Computed values

amorphous In-Ga-Zn oxide (In:Ga:Zn = 2:3:1), In atom (neighbours O at 2.09, 2.16 and 2.17 Å; nearest metal Zn at 3.15 Å; 2.15 Å from the defect) with the most spin in its sphere at an O vacancy with one H 3.0 Å away (charge 0; as H on metal; the missing O was bonded to 2 Ga and 1 Zn; the metals nearest to the vacant site are Zn at 2.1 Å, In at 2.1 Å, In at 2.5 Å, Ga at 3.2 Å and Ga at 3.6 Å) by HSE06 on r²SCAN geometries (remark: not checked against measurements; a learned potential made the glass; this method's Ga and In couplings were 30 to 70% too small in two measured radicals; the isotropic part lacks core polarization; this form is never the stable one in HSE06) -> isotropic ¹¹⁵In hyperfine coupling 6098 MHz, principal ¹¹⁵In hyperfine value (smallest in size) 6008 MHz, principal ¹¹⁵In hyperfine value (middle in size) 6018 MHz, principal ¹¹⁵In hyperfine value (largest in size) 6268 MHz